r2SCAN+rVV10 gives a C atom (in CO; bonded to O, and to Hf of the surface) of the adsorbed product of the step CCTBA → CO* + C11H10Co2O5* (CCTBA dissociates at its Co-C bond) on pristine monoclinic HfO$_{2}$($\bar{1}$11) (adsorbed at an areal density of 0.76/nm²) (remark: the product may have lower forms) a bonded C–O distance of 1.12 Å, an adsorbate–surface C–Hf bond length of 2.51 Å and a z − z(top heavy atom of the adsorbate-free surface) of 1.2 Å.